Calculated properties

Sr3Al2O6 (tristrontium aluminate) (I4/mmm, no. 139)
functional: DFT (r2SCAN)
conduction-band effective mass: 0.61 m0